{"formula": "molybdenum disilicide", "sg": "I4/mmm", "case": "(001) cleavage through a layer of substitutional O on Si sites, C11b structure, O sheet of 2.44 nm⁻² or 1 per 4 primitive surface cells, uncharged cell, fracture plane between atomic layers spaced 1.33 Å, Si outermost on each face", "xc": "r²SCAN", "tensile stress across the cleavage plane when rigidly opened by 0.25 Å [GPa]": 23.3, "tensile stress across the cleavage plane when rigidly opened by 0.45 Å [GPa]": 29.2, "tensile stress across the cleavage plane when rigidly opened by 0.56 Å [GPa]": 29.9, "tensile stress across the cleavage plane when rigidly opened by 0.65 Å [GPa]": 29.6, "tensile stress across the cleavage plane when rigidly opened by 0.9 Å [GPa]": 26.2, "tensile stress across the cleavage plane when rigidly opened by 1.4 Å [GPa]": 15.4}